At the HSE06 hybrid DFT level, the La(Al)–Y(Al) complex in α-alumina [R3̄c, #167] (charge +2, spin 1, about C1 symmetry, nucleus: O with 3 Al at 1.86 to 1.92 Å, 1 O at 2.11 Å and 1 La at 2.24 Å, 2.11 Å from the atom with the most spin) shows a principal component of A(¹⁷O) with the smallest absolute value of -7.78 MHz, a principal component of A(¹⁷O) with the second-largest magnitude of -8.07 MHz, a ¹⁷O principal hyperfine coupling constant (largest in magnitude) of -89.8 MHz and a core correction A1c to the ¹⁷O Fermi-contact hyperfine coupling of 22.9 MHz.

According to HSE06 hybrid DFT, Pt(Zr) in m-zirconia (charge -3, spin 1/2, about C1 symmetry, nucleus: O with 4 Zr at 2.10 to 2.30 Å, 4.63 Å from the atom with the most spin) (remark: this charge is never the stable one) has a principal component of A(¹⁷O) with the smallest absolute value of -3.24 MHz, a principal component of A(¹⁷O) with the second-largest magnitude of -3.26 MHz, a ¹⁷O principal hyperfine coupling constant (largest in magnitude) of -6.57 MHz and a core correction A1c to the ¹⁷O Fermi-contact hyperfine coupling of 0.76 MHz.

According to HSE06 hybrid DFT, the S(O)–Sr(Hf) complex in monoclinic hafnium oxide [P2₁/c, #14] (charge +1, spin 1/2, on the O site with 3 Hf at a mean 2.08 Å, about C1 symmetry, nucleus: O with 1 S at 1.66 Å, 2 Hf at 2.19 to 2.25 Å and 1 Sr at 2.46 Å, 1.66 Å from the atom with the most spin) (remark: this charge is never the stable one) has a principal component of A(¹⁷O) with the smallest absolute value of -0.85 MHz, a principal component of A(¹⁷O) with the second-largest magnitude of 3.24 MHz, a ¹⁷O principal hyperfine coupling constant (largest in magnitude) of -73.5 MHz and a core correction A1c to the ¹⁷O Fermi-contact hyperfine coupling of 19.1 MHz.